First-principles data

Within r2SCAN, H interstitial defect in amorphous InGaZnO4, cooling rate = 3 K/ps (defect charge -1, H lying 2.34 Å from the closest O and bound to Zn at 1.82 Å and to In at 2.01 and 2.37 Å) (remark: a learned potential made the glass; this method's wavenumbers just missed their lab check) is found to have a highest-frequency H vibrational mode (harmonic) of 1323 1/cm and a H Bader charge of -0.50 e.